Simulation summary

interstitial C at the Σ5 (210)[001] symmetric tilt grain boundary in CsCl-type NiAl, one solute atom per 0.73 nm² | DFT (PBEsol) (remark: not checked against measurements) | Rice-Wang change in the work of separation per solute atom (negative if embrittling) (solute at its most stable site on either fracture surface): -0.68 eV
disordered RuO2 layer on Ru(0001), with 3.8 OH per nm² (a model of ruthenium's native oxide) versus amorphous SiO2 with 4.1 OH per nm², initial uptake of HfCl4 after the inhibitor (dimethylamino)trimethylsilane (100 Pa; a full layer wherever it stays), precursor at 10 Pa | transition-state theory on rev-vdW-DF2//r²SCAN+rVV10 (no better than guessing on published processes) (remark: this method missed its lab check on sticking probabilities; first steps on ideal surfaces, not a film's selectivity; one patch of a glass that a learned potential made; the slab has a lower form; this approach missed its lab check on selectivity; uptake on SiO2 may be too high; uptake on oxidised Ru is rough) | log10 of the uptake rate on oxidised Ru over that on SiO2 (150 °C): 1.2 | log10 of the uptake rate on oxidised Ru over that on SiO2 (250 °C): 0.9
ordered Hf0.5Zr0.5O2 in Cmmm, orthorhombic, point defect Zn_i | HSE06 hybrid DFT (remark: a lower state may be missing; a less sure level; a charge may not be stable; this method missed its lab check on levels) | zero phonon line (hole capture at charge +1): 5.09 eV | relaxation energy (hole capture at charge +1): 0.96 eV | mean phonon energy (hole capture at charge +1): 76 meV | lower bound on the Huang Rhys factor (hole capture at charge +1): 12.6 | classical barrier to nonradiative capture (hole capture at charge +1): 4.46 eV | emission peak if radiative (hole capture at charge +1): 4.13 eV
hydrogen-passivated Ge(100)-2×1 surface with one hydrogen atom on each dimer atom, etch step (*Ge)2(*GeH)GeF + HF(g) + NH3(g) → (*Ge)(*GeH)GeF2 + *GeH + NH3(g) (HF breaking the Ge-Ge back bond, with NH3 as the proton's relay), 1.28 nm² cell | r²SCAN+rVV10 (remark: the saddle covers only a later part of the step) | change in the cell's outward dipole (at the transition state, from the surface before the step): 0.14 e Å | Hirshfeld charge of the reacting F atom (at the transition state): -0.24 e | Hirshfeld charge of the reacting N atom (at the transition state): -0.17 e
GaAs in F-43m, under a constant hydrostatic tension of 2 GPa, in shear on (111) along [11-2], other stresses relaxed, stress and strain counted from the hydrostatic state | RPBE | true shear stress (at 42% shear strain): 5.37 GPa | true shear stress (at 45.5% shear strain): 5.29 GPa
O-deficient, Mn-doped monoclinic ZrO2 (P21/c), 6.25% of cation sites holding Mn and 3.12% of O sites empty for charge neutrality, stress-free, one quasi-random Zr30Mn2O62 cell | r2SCAN meta-GGA (remark: not checked against measurements) | mean optical permittivity: 4.80
beta-Ga2O3 in C2/m, monoclinic, point defect C_i, net spin 1 μB at charge +3 and 0 μB at charge +2, in a metastable form at charge +3 | r2SCAN meta-GGA (remark: one charge is never the lowest (negative U); other motions may carry the capture; one vibration describes it poorly; from an extrapolated curve; such barriers missed their lab check, and real ones can be far lower) | Marcus capture barrier (electron capture at charge +3): 0.16 eV
quartz (SiO2) in P3221, trigonal, point defect Se_O, in its lowest form at each charge | r2SCAN meta-GGA (remark: not checked against measurements) | lowest principal value of the elastic dipole (positive if it expands the crystal) (charge 0): 3.5 eV | middle principal value of the elastic dipole (positive if it expands the crystal) (charge 0): 5.1 eV | highest principal value of the elastic dipole (positive if it expands the crystal) (charge 0): 13.0 eV